Simulation summary

We ran HSE06 on O on C's site next to a vacancy of C in 4H-SiC (P63mc) (4H polytype, charge +1, spin 1/2, on the hexagonal site of C and the quasi-cubic site of C, about Cs symmetry) and found that its spin population summed over all C atoms is 0.34 electrons, its spin population summed over all O atoms is 0.00 electrons and its spin population summed over all Si atoms is 0.66 electrons.